| Crystal | Symmetry | Case | Theory | Remark | Result |
|---|---|---|---|---|---|
| triclinic NiCO5 | P1 | atomically thin sheet, 1-layer slab | rVV10 | doubtful: the run may have ended in a false, metastable or unconverged electronic or spin state | CBM effective mass 1.69 m_e |
| tetragonal HfTiCo2Cu2Al2 | P-4m2 | neutral Al vacancy (VAl) (8-fold site), 32-atom host supercell, chemical potentials taken from the elemental phases | r²SCAN | - | formation enthalpy 3.5 eV |
| orthorhombic Ag-In compound Ag2In(0 1 0) surface | Pnma | t_film = 6.3 Å | HSE | - | work function φ 3.9 eV |
| cubic calcium ruthenium oxide (Ca2Ru2O7) | Fd-3m | Lu replacing Ca (LuCa), substituted fraction x = 1/8 | r²SCAN | - | cell length a 10.15 Å; average distance from the impurity site to the 2 nearest atoms 2.119 Å; change in average atomic volume -0.441 % |
| Mg-Co-Ga compound MgCoGa2 | - | (010)-oriented slab, thickness: approx. 7 Å, indexing: ordered cell, substitution: In for outermost Ga | r²SCAN | - | N(E) within ~0.2 eV of EF 0.611 states/eV per atom |
| orthorhombic Fe-Ni compound Fe3Ni2(0 0 1) surface | Pmna | t_film = 11.3 Å | BEEF-vdW | - | N(E) within ~0.2 eV of EF 0.971 states/eV per atom; spin polarization near EF -66.81 %; largest atomic spin magnetic moment 2.749 μ_B |
| trigonal BaTlO6I | P312 | neutral Cu at an interstitial site (Cu_i), calculated in a cell of 27 atoms | r2SCAN+D3(BJ)-ATM | - | total spin moment per cell 1 μ_B; largest atomic spin magnetic moment 0.639 μ_B |
| tetragonal potassium calcium cadmium antimonide (K2CaCdSb2) | P-4m2 | Zn replacing Cd (ZnCd), substituted fraction x = 1/4 | SCAN0 | - | calculated largest energy gap near the Fermi level 2.206 eV; calculated electronic gap between occupied and empty levels 2.206 eV |
| Ti2Ir6B | Fm-3m | V substituting for Ti, 1 in 8 | r2SCAN-L | - | substitution energy E_sub 1.7 eV |
| tetragonal Cs2GeI4 | I4/mmm | - | PET-OMat-S+D3(BJ) (machine-learned potential) | without LO-TO splitting | highest Γ-point phonon frequency 90 cm⁻¹ |
| trigonal lanthanum copper aluminum silicide (La3CuAl3Si2) | P31m | In replacing Si (InSi), substituted fraction x = 1/6 | PET-OMAD-S (machine-learned potential) | - | substitution energy E_sub 0.6 eV |
| tetragonal cesium lithium silver bromide (Cs2LiAgBr4) | P4mm | - | vdW-DF-cx | doubtful: it includes the strain energy of another functional's geometry | ΔEf -1.7 eV per atom |